Simulation summary

compound & symmetry & method & result \\
\hline
LaZnIn$_3$ & I$\bar{4}$m2, no. 119 & r2SCAN & lanthanum 5d occupation number per atom 2.1; DOS-weighted average of E − E$_F$ over occupied La 5d states -2.26 eV; lanthanum 4f occupation number per atom 0.2; DOS-weighted average of E − E$_F$ over occupied La 4f states -1.25 eV; zinc 3d occupation number per atom 10; DOS-weighted average of E − E$_F$ over occupied Zn 3d states -7.82 eV \\
Sr2MnTiO6 & P4/mmm & r²SCAN+U & formation enthalpy -3.00 eV atom⁻¹ \\
Sr2As3 & Pnna & r²SCAN+rVV10 & Bader partial charge averaged over Sr sites 1.40 e; Bader partial charge averaged over As sites -0.94 e \\
AlVAsO$_6$ & P4$_2$nm, no. 102 & r²SCAN+U & theoretical rate of change of the minimum vertical gap with the natural logarithm of volume -0.71 eV; fractional change in magnetic moment per fractional change in volume 0.50; bulk modulus under hydrostatic loading 248 GPa \\
Ti$_4$Ni$_2$C & Fd$\bar{3}$m, no. 227 & r2SCAN & plasma frequency ω$_p$ 1.64 eV; square root of the mean-square Fermi velocity 1.18 ×10⁵ m/s; ρ·λ 24.9 ×10⁻¹⁶ Ω m² \\
Sm2OSeF2 & P63/m & r2SCAN & C$_{11}$ 150 GPa; C$_{12}$ 58.0 GPa; C$_{13}$ 59.9 GPa; C$_{33}$ 199 GPa; C$_{44}$ 52.3 GPa \\
RaSr$_3$Mn$_4$O$_{12}$ & P$\bar{6}$m2, no. 187 & r²SCAN+U & effective mass of holes in the a–b plane 3.8 mₑ; m$_h$* along c 5.3 mₑ \\
MgPtAsO6 & P-31c & r2SCAN & magnitude of e²qQ/h at the As site 24.1 MHz; As NQR frequency ν$_{NQR}$ (highest line) 12.1 MHz; EFG V$_{zz}$ (O) -11.3 ×10²¹ V/m²; η$_Q$(O) 0.58; magnitude of e²qQ/h at the O site 6.98 MHz; O NQR frequency ν$_{NQR}$ (highest line) 1.98 MHz \\